{"formula": "scheelite-type zirconium(IV) silicate", "case": "substitutional Au on the Zr site, dopant: Au, 12.5%", "xc": "GGA-PBEsol", "net magnetic moment of the simulation cell (spin only) [μ_B]": 1, "maximum local spin moment [μ_B]": 0.370}
{"formula": "Pt4Mo", "sg": "C2/m", "case": "substitutional Zn on the Pt site, 1 of 24 replaced", "xc": "r2SCAN+rVV10", "substitution energy [eV]": -0.67}
{"formula": "BaCuBiSe3", "sg": "P21/m", "xc": "r²SCAN", "calculated smallest direct gap [eV]": 0.864}
{"formula": "W3Ta2", "sg": "R-3m", "case": "neutral W vacancy (next to 4 Ta and 4 W), 35-atom supercell", "xc": "GGA-PBEsol", "density of states within about 0.4 eV of the Fermi energy [states/eV per atom]": 0.575}
{"formula": "Ga4CoRu2Sc", "sg": "R-3m", "xc": "GGA-PBEsol", "softest optical mode frequency at q = 0 (negative if unstable) [cm^-1]": 92.42}
{"formula": "scandium sesquitelluride (Sc2Te3)", "sg": "R-3", "case": "(11-20) surface plane, 3.5-Å-thick slab", "xc": "r²SCAN", "valence band maximum below the vacuum level [eV]": 5.25}
{"formula": "Pb4Mg3S3Se4", "sg": "R3m", "xc": "r²SCAN", "unit-cell parameter a [Å]": 4.055, "length of lattice vector c [Å]": 71.65}
{"formula": "Zn2RbCsP2", "sg": "P-3m1", "case": "(11-20) surface plane, 10.2-Å-thick slab", "xc": "HSE", "CBM depth below vacuum [eV]": 1.87}